First-principles data

1. α-cristobalite SiO2(101) surface with 4.9 single silanol groups per nm², Cl atom (bonded to Nb; Cl-Nb 2.26 Å) of intact adsorbed NbCl5, coverage 0.61 × 10¹⁴ cm⁻²: PBEsol ΔSCF on r²SCAN+rVV10 geometries (remark: not checked against measurements) ΔBE Cl 2p3/2 vs. gaseous NbCl5 reference averaged over 5 Cl atoms bonded to Nb -0.61 eV
2. bare (001) surface of monoclinic HfO2, Cl atom (bonded to Ta; Cl-Ta 2.31 Å) of intact adsorbed TaCl5, coverage 0.95 × 10¹⁴ cm⁻²: HSE06 ΔSCF on r²SCAN+rVV10 geometries (remark: not checked against measurements; the surface is metastable, as it has a lower form; at best metastable, as a reacted form is lower) ΔBE Cl 2p3/2 vs. gaseous TaCl5 reference averaged over 5 Cl atoms bonded to Ta -1.42 eV